Calculated properties

formula; system; method; remark; local s spin magnetization inside the PAW sphere [electrons]; on-site p spin magnetisation within the PAW radius [electrons]; spin-up minus spin-down d occupation in the atom's PAW sphere [electrons]
low-density a-InGaZnO4 model with ρ = 5.53 g·cm⁻³; "In atom (neighbours O at 2.06, 2.15, 2.15, 2.38 and 2.40 Å; nearest metal Ga at 3.01 Å; 1.93 Å from the defect) with the most spin in its sphere at an O vacancy (charge +1; the missing O was bonded to 2 In and 1 Ga; nearest metals Ga at 1.3 Å, In at 1.9 Å, In at 2.7 Å, Ga at 3.3 Å and Zn at 3.6 Å)"; HSE06 on r²SCAN geometries; "a learned potential made the glass; this form is never the stable one in HSE06"; 0.073; 0.061; 0.015